Computed values

[hybrid DFT (HSE06)] interstitial C near the interface between nitrided SiO2 and the (11-20) face of 4H-SiC, 0.9 Å into the 4H-SiC from interface 2, bonded to 1 O at charge +2, bonded to 1 N + 3 Si at charge -2 (remark: one site in one model): net spin moment, q = -1 = 1 μ_B, shortest bond distance from the C atom, to a neighbouring N, charge state -1 = 1.359 Å, q_IAO(C), charge state -1 = -0.62 e, maximum on-site spin moment from Hirshfeld partitioning, on C, charge state -1 = 0.39 μ_B